Simulation summary

compound & symmetry & functional & remark & magnetization M [μB per atom] \\
\hline
Zn$_{3}$BeTe$_{4}$ & I$\bar{4}$2m & r²SCAN+rVV10 & - & 0.0 \\
Yb$_{3}$InO & Pm$\bar{3}$m & revTPSS & - & 0.2 \\
Cr$_{5}$Se$_{8}$ & C2/m & r2SCAN meta-GGA & the magnetic order is undecided & 1.2 \\
LiCaAlP2 & P2/m & r2SCAN meta-GGA & - & 0.0 \\
BaCoN & P4/mmm & r2SCAN meta-GGA & - & 0.0 \\
Lu6YO9(OH)3 & P-6 & r2SCAN meta-GGA & - & 0.0 \\
Ba$_{2}$SrAgAsTe$_{2}$ & P6$_{3}$/mmc & r²SCAN+rVV10 & - & 0.0 \\
Y$_{6}$Mg$_{23}$ & Fm$\bar{3}$m & r2SCAN meta-GGA & - & 0.0 \\
Cd$_{2}$(PO$_{4}$)F & Pnnm & HSE06 hybrid DFT & - & 0.0 \\
Hf$_{4}$C$_{2}$O & C2/m & r2SCAN meta-GGA & - & 0.0 \\
Mg$_{32}$TeSe$_{25}$S$_{6}$ & R3m & r2SCAN meta-GGA & - & 0.0 \\
Ba12Zr9Mo2O36 & R-3m & r2SCAN meta-GGA & - & 0.0 \\
La$_{2}$EuO$_{2}$ & I4/mmm & r2SCAN meta-GGA & - & 0.0 \\
Li$_{3}$CuGa$_{4}$Si$_{8}$O$_{24}$ & C2 & HSE06 hybrid DFT & - & 0.0 \\
Sr$_{3}$LaO$_{4}$ & P4/mmm & r²SCAN+rVV10 & - & 0.0 \\
Sr$_{2}$Pd$_{12}$P$_{7}$ & P$\bar{3}$ & r2SCAN meta-GGA & - & 0.0 \\
ScHfCo$_{6}$B$_{4}$ & Pmmm & r2SCAN meta-GGA & the magnetic order is undecided & 0.0 \\
Li$_{2}$HgGeSe$_{4}$ & Pna2$_{1}$ & r²SCAN+rVV10 & - & 0.0 \\
Cs$_{2}$SrO$_{2}$ & R$\bar{3}$m & r2SCAN meta-GGA & - & 0.0 \\
Ba$_{2}$NiPtO$_{6}$ & P$\bar{3}$ & r²SCAN+U & - & 0.0 \\
Tm$_{5}$GaTe$_{4}$ & C2/m & r2SCAN meta-GGA & 4f moments left out & 0.0 \\
ScIrO$_{3}$ & R$\bar{3}$ & r2SCAN meta-GGA & - & 0.0 \\
Sr$_{3}$TeO$_{6}$ & P2$_{1}$/c & HSE06 hybrid DFT & - & 0.0 \\
Mg$_{15}$CdO$_{16}$ & Im$\bar{3}$m & HSE06 hybrid DFT & - & 0.0 \\